formula & symmetry & case & functional & remark & result \\
\hline
N$_6$Ta$_3$Y & P2$_1$/m, no. 11 & Na at an interstitial site & DFT-r2SCAN & may include the filling of a band & single-Na insertion potential -2.79 V \\
CSiTi$_2$ MAX phase & - & Na at an interstitial site & DFT-r2SCAN & with one Si atom pushed out of its site & single-Na insertion potential -3.47 V; V(host + one Na atom) − V(host) 18.6 Å^3 \\